Simulation summary

formula	system	theory	remark	forward barrier from the local minimum just before the transition state [eV]	reverse barrier from the local minimum just after the transition state [eV]
reaction SiH* → H* + Si* on ZrSi2(021)	-	non-spin-polarized r²SCAN+rVV10//rev-vdW-DF2 in VASP	the same calculation in rev-vdW-DF2 missed its lab check; these minima needn't be the lowest	0.299	0.202
the reaction acac* → CH3C(O)CC(CH3)O* + H* on Ir(111)	acac: acetylacetonate	non-spin-polarized r²SCAN+rVV10//rev-vdW-DF2	the same calculation in rev-vdW-DF2 missed its lab check; these minima needn't be the lowest	0.133	0.457
CH2CHCHCH2O(a) → CH2CHCHCHO(a) + H(a) on the Rh(111) facet	-	non-spin-polarized r²SCAN+rVV10//rev-vdW-DF2	the same calculation in rev-vdW-DF2 missed its lab check; these minima needn't be the lowest	0.135	0.847
dissociation step *CC(C)O → *CCO + *C on the (110) facet of Mo	-	non-spin-polarized r²SCAN+rVV10//rev-vdW-DF2	the same calculation in rev-vdW-DF2 missed its lab check; these minima needn't be the lowest	0.295	1.222
the reaction PF* → F* + P* on CoSi(100)	-	non-spin-polarized r²SCAN+rVV10//rev-vdW-DF2 in VASP	the same calculation in rev-vdW-DF2 missed its lab check; these minima needn't be the lowest	0.145	1.465
surface reaction Ru(cyclo[CCHCHCHCH])_ads → Ru_ads + cyclo[CCHCHCHCH]_ads on Ru(0001)	-	non-spin-polarized r²SCAN+rVV10//rev-vdW-DF2	the same calculation in rev-vdW-DF2 missed its lab check; these minima needn't be the lowest	0.894	0.205
the reaction Al(MeCp)(CH3)2* → Al(CH3)2* + (MeCp)* on Al3Sc(111)	-	non-spin-polarized r²SCAN+rVV10//rev-vdW-DF2 in VASP	the same calculation in rev-vdW-DF2 missed its lab check; these minima needn't be the lowest	0.076	0.878
reaction CH2NH2* → CHNH2* + H* on MnP-type RhSi(011)	-	non-spin-polarized r²SCAN+rVV10//rev-vdW-DF2 in VASP	the same calculation in rev-vdW-DF2 missed its lab check; these minima needn't be the lowest	0.876	0.244
reaction CH2NC* → CHNC* + H* on δ-Ni2Si(100)	-	non-spin-polarized r²SCAN+rVV10//rev-vdW-DF2	the same calculation in rev-vdW-DF2 missed its lab check; these minima needn't be the lowest	0.437	0.267
CH3CHCH(a) → CH2CHCH(a) + H(a) on the Cu(111) facet	-	non-spin-polarized r²SCAN+rVV10//rev-vdW-DF2	the same calculation in rev-vdW-DF2 missed its lab check; these minima needn't be the lowest	0.982	0.680
the reaction OH* → H* + O* on ε-TaN(10-11)	-	non-spin-polarized r²SCAN+rVV10//rev-vdW-DF2	the same calculation in rev-vdW-DF2 missed its lab check; these minima needn't be the lowest	0.747	0.836
reaction AlH2(Cp)* → AlH2* + (Cp)* on Al3Ti(110)	-	non-spin-polarized r²SCAN+rVV10//rev-vdW-DF2	the same calculation in rev-vdW-DF2 missed its lab check; these minima needn't be the lowest	0.872	0.267
CH3N(ads) → CH2N(ads) + H(ads) on RuAl(100)	-	non-spin-polarized r²SCAN+rVV10//rev-vdW-DF2 in VASP	the same calculation in rev-vdW-DF2 missed its lab check; these minima needn't be the lowest	0.708	0.248
reaction Ir(EtCp)* → Ir* + (EtCp)* on IrAl(110)	-	non-spin-polarized r²SCAN+rVV10//rev-vdW-DF2	the same calculation in rev-vdW-DF2 missed its lab check; these minima needn't be the lowest	0.941	0.082
CH2NH2(ads) → CHNH2(ads) + H(ads) on RhAl(110)	-	non-spin-polarized r²SCAN+rVV10//rev-vdW-DF2	the same calculation in rev-vdW-DF2 missed its lab check; these minima needn't be the lowest	0.568	0.426
reaction CH2CCH2* → CH2CCH* + H* on tetragonal MoSi2(110)	-	non-spin-polarized r²SCAN+rVV10//rev-vdW-DF2 in VASP	the same calculation in rev-vdW-DF2 missed its lab check; these minima needn't be the lowest	0.680	0.191
reaction SiH2Br* → SiH2* + Br* on C54-TiSi2(131)	-	non-spin-polarized r²SCAN+rVV10//rev-vdW-DF2	the same calculation in rev-vdW-DF2 missed its lab check; these minima needn't be the lowest	0.027	0.487